First-principles data

CeCoSi2 in Cmcm by PBEsol → density of states within about 0.2 eV of the Fermi level 0.877 states/eV per atom
monoclinic SrEuGa$_8$ in C2/m, monoclinic by PBEsol → density of states within about 0.2 eV of the Fermi level 0.352 states/eV per atom, spin polarisation near the Fermi level 40.18 %, largest spin moment on one atom 6.557 μB